Al$_{3}$TiN$_{4}$ in Pm$\bar{3}$m was studied in DFT (r2SCAN), where its mean Bader basin volume (Al) equals 3.4 Å³, its mean Bader basin volume (Ti) equals 7.1 Å³ and its mean Bader basin volume (N) equals 13.0 Å³.
Ag$_{3}$Ga$_{8}$ in Pm$\bar{3}$m was studied in DFT (r2SCAN), where its mean Bader basin volume (Ag) equals 20.9 Å³ and its mean Bader basin volume (Ga) equals 18.5 Å³.
Within r2SCAN+rVV10, Rb$_{2}$SnI$_{2}$Cl$_{2}$ in I4/mmm is found to have a mean Bader basin volume (Rb) of 31.1 Å³, a mean Bader basin volume (Sn) of 21.5 Å³, a mean Bader basin volume (I) of 60.9 Å³ and a mean Bader basin volume (Cl) of 32.9 Å³.
Pt$_{3}$Cd$_{2}$Ga in R$\bar{3}$m was studied in DFT (r2SCAN), where its mean Bader basin volume (Pt) equals 19.6 Å³, its mean Bader basin volume (Cd) equals 16.2 Å³ and its mean Bader basin volume (Ga) equals 11.5 Å³.
Within DFT (r2SCAN), CaPd$_{2}$Ge in Pnma is found to have a mean Bader basin volume (Ca) of 13.2 Å³, a mean Bader basin volume (Pd) of 21.7 Å³ and a mean Bader basin volume (Ge) of 17.2 Å³.
CaPtAl4 in Pmma was studied in DFT (r2SCAN), where its mean Bader basin volume (Ca) equals 14.0 Å³, its mean Bader basin volume (Pt) equals 39.7 Å³ and its mean Bader basin volume (Al) equals 14.6 Å³.
Ce$_{4}$AmO$_{9}$ in Imm2 was studied in r2SCAN+U, where its mean Bader basin volume (Ce) equals 16.0 Å³, its mean Bader basin volume (Am) equals 19.6 Å³ and its mean Bader basin volume (O) equals 13.6 Å³.
Within DFT (r2SCAN), FeNi$_{2}$Rh$_{3}$ in Cmmm is found to have a mean Bader basin volume (Fe) of 10.1 Å³, a mean Bader basin volume (Ni) of 10.6 Å³ and a mean Bader basin volume (Rh) of 15.0 Å³.
TmRuGe in Pnma was studied in DFT (r2SCAN), where its mean Bader basin volume (Tm) equals 15.1 Å³, its mean Bader basin volume (Ru) equals 20.7 Å³ and its mean Bader basin volume (Ge) equals 18.2 Å³.
Within DFT (r2SCAN), YHgTl in P$\bar{3}$m1 is found to have a mean Bader basin volume (Y) of 18.0 Å³, a mean Bader basin volume (Hg) of 27.9 Å³ and a mean Bader basin volume (Tl) of 31.5 Å³.
Within r2SCAN+rVV10, Hg$_{3}$TeS$_{2}$ in Cc is found to have a mean Bader basin volume (Hg) of 26.6 Å³, a mean Bader basin volume (Te) of 37.5 Å³ and a mean Bader basin volume (S) of 26.4 Å³.
Within DFT (r2SCAN), Y$_{2}$Ag$_{2}$Sn in P4/mbm is found to have a mean Bader basin volume (Y) of 16.7 Å³, a mean Bader basin volume (Ag) of 26.3 Å³ and a mean Bader basin volume (Sn) of 32.8 Å³.